Calculated properties

B3 aluminum monophosphide (+1.6% uniaxial strain along [001]) was studied in LDA, where its atomic volume equals 20.2 Å^3/atom.